Crystal & Space group & System & Method & Remark & Result \\
\hline
reaction 3 RhCp(CO)2(g) + 4 SiH4(g) → Rh3Si4(s) + 3 CpH(g) + 6 CO(g) + 13/2 H2(g) & - & - & RPBE//rev-vdW-DF2 & this method missed its lab check, putting depositions too far uphill & electronic energy change of the reaction, ΔE -0.78 eV; free energy change of the reaction at 200 °C, 1 bar of each gas -6.11 eV; free energy change of the reaction at 300 °C, 1 bar of each gas -7.14 eV; free energy change of the reaction at 400 °C, 1 bar of each gas -8.18 eV \\
self-trapped holes (a peroxide at charge +2) in amorphous In-Zn oxide (In:Zn = 1:2) & - & on atoms within a few Å of an O site at the top of the valence band, originally bonded to Zn at 1.93 Å, Zn at 1.97 Å, Zn at 2.00 Å, Zn at 2.03 Å & HISS & a learned potential made the glass; not checked against measurements, and a related check on crystals missed; one site in one model & E$_{CBM}$ - E(0/2+) 2.20 eV; E(0/2+) - E$_{VBM}$ 0.92 eV \\
amorphous form of Ga$_2$O$_3$ & - & O atom (bonded to 4 Ga; 3.60 Å from the defect) at interstitial H (charge -1; as H on metal; nearest metals Ga at 1.6 Å, Ga at 2.3 Å, Ga at 2.6 Å, Ga at 2.7 Å and Ga at 3.1 Å) & LAK on r2SCAN geometries & such values missed their lab check; a learned potential made the glass; usually not the lowest form at this charge; includes a lasting rearrangement of the glass; the sign means little, as η is near 1 & ¹⁷O quadrupole coupling C_Q (eQV_zz/h) -2.92 MHz \\
La_Pt in free-standing monolayer 1T-PtSe$_2$ & - & - & dielectric-dependent range-separated hybrid r2SCAN & such values missed their lab check & E(0/+) - E$_{VBM}$ 0.48 eV; E$_{CBM}$ - E(0/+) 1.99 eV; CTL (+1/0) w.r.t. vacuum -5.96 eV; E(-/0) - E$_{VBM}$ 1.27 eV; E$_{CBM}$ - E(-/0) 1.21 eV; CTL (0/-1) w.r.t. vacuum -5.18 eV \\
cubic osmium monosilicide (OsSi) & Pm$\bar{3}$m & substitutional C (C_Si) in the off-centre configuration & r2SCAN + defect scattering theory & not checked against measurements; spin-orbit coupling would change it & residual resistivity increase per at.% of defects, dilute limit 9.26 μΩ cm per at.% \\
BaAu2In2 & Pnma & r2SCAN structure, axes b < a < c & r2SCAN + Boltzmann transport with a constant mean free path & this method missed its lab check; so anisotropic that a polycrystal's value can lie far from the mean & ordinary R$_H$ at 295 K (H ∥ a, low-field limit, negative if electron-like) 0.608 ×10⁻¹⁰ m³/C; low-field Hall coefficient R$_0$ for H ∥ b at T = 295 K 7.70 ×10⁻¹⁰ m³/C; ordinary weak-field Hall coefficient at 295 K with the field along the c axis (negative for electron-like carriers) 1.73 ×10⁻¹⁰ m³/C; low-field ordinary Hall constant at 295 K, averaged over field directions (positive if hole-like) 3.34 ×10⁻¹⁰ m³/C \\
an isolated pair of neutral Al and Fe atoms & - & lowest electronic state found, relative to the separate atoms & scalar-relativistic Hartree-Fock & not checked against measurements & interaction potential at an internuclear distance of 0.45 Å 932.3 eV; interaction potential at an internuclear distance of 0.5 Å 690.4 eV; interaction potential at an internuclear distance of 0.6 Å 405.7 eV; interaction potential at an internuclear distance of 0.7 Å 253.4 eV; interaction potential at an internuclear distance of 0.8 Å 158.7 eV; interaction potential at an internuclear distance of 0.9 Å 98.56 eV \\
reaction CH3O* → HCHO* + H* on Si-terminated ZrSi2(021) (axes c < a < b) & - & - & optB88-vdW//rev-vdW-DF2 & the same calculation in rev-vdW-DF2 missed its lab check & transition-state energy relative to the adsorbed reactant 1.70 eV \\
the reaction C2H5* → C2H4* + H* on Al-terminated Al3Ti(110) & - & - & optB88-vdW//rev-vdW-DF2 & not checked against measurements & ΔE$_{rxn}$ (species adsorbed separately) 0.56 eV \\
Ca-substituted wurtzite ZnO (8.33% cation-site substitution) & - & (0001) film at +2% biaxial strain, one quasi-random Zn44Ca4O48 cell & LDA & not checked against measurements & lattice constant a 3.295 Å; unit-cell dimension along the c axis 5.035 Å \\
SiF3N(CH3)2 adsorbed on Si-terminated PtSi(011) (axes b < a < c) & - & - & detailed balance with unit sticking on optB88-vdW//rev-vdW-DF2 & the same calculation in rev-vdW-DF2 missed its lab check on binding energies & log10 of the desorption rate constant in s⁻¹ at 200 °C 9.7; log10 of the desorption rate constant in s⁻¹ at 300 °C 11.1; log10 of the desorption rate constant in s⁻¹ at 400 °C 12.1 \\
fivefold site of ScF$_3$(100) & - & reaction Sc* + 3 F* + HNMe2(g) → Sc vacancy + ScF2(NMe2)(g) + HF(g) at a top Sc atom (originally bonded to 5 F), 1.62 nm² cell & r2SCAN+rVV10 & this method missed its lab check on which materials etch; the vacancy's form may be peculiar to r2SCAN+rVV10 & net reaction energy per atom removed 6.63 eV \\
2-atom Mo cluster on Mo(110), with half a layer of O in threefold hollows (2×1) & - & lowest form found, including any reaction with the surface & r2SCAN+rVV10 & this method missed its lab check; it reacts with the surface, and a lower structure may well be missing & −E$_{form}$ per atom of the adsorbed cluster, relative to isolated adatoms (positive = stable) 1.02 eV; E/atom above the bulk metal 1.28 eV; binding energy per atom relative to free atoms (positive = bound) 4.71 eV \\
bare alpha-Al$_2$O$_3$ (0001) & - & Cl atom (bonded to Si, and to Al of the surface) of intact adsorbed SiMe3Cl, coverage 0.73 per nm² & r2SCAN ΔSCF on r2SCAN+rVV10 geometries & not checked against measurements; at best metastable, as a reacted form is lower & core-level shift (CLS) of Cl 2p3/2 with respect to Cl bound to Si in the free chlorotrimethylsilane molecule 0.66 eV; initial-state part of the Cl 2p3/2 shift (relative to Cl bonded to Si in gaseous SiMe3Cl) 1.70 eV; final-state (screening) part of the Cl 2p3/2 shift (relative to Cl bonded to Si in gaseous SiMe3Cl) -1.04 eV \\
amorphous HfO$_2$ on an amorphous InGaZnO$_4$ substrate & - & O atom (bonded to 1 Ga at 1.89 Å, 1 Zn at 1.90 Å and 2 In at 2.24 to 2.38 Å; 6.4 Å into the amorphous InGaZnO4 from the interface) in a stack & HSE & one small model of the interface & IAO partial charge on O in the ground state -0.92 e \\
gaseous Rh2(C11H19N2)4 in the saturated vapor over solid Rh2(C11H19N2)4 (C11H19N2 has SMILES CC(C)(C)c1cc(C(C)(C)C)[n-]n1) & - & molecular crystal, space group C2/c, 2 formula units per primitive cell & rev-vdW-DF2 & this method missed its lab check on differences between like compounds; melting and decomposition are ignored; this method overstates metal-organics' vapor pressures, on average over tenfold; this functional's sublimation energies depend on the pseudopotentials & mole fraction at T(P$_{vap}$ = 1 Torr) 1 \\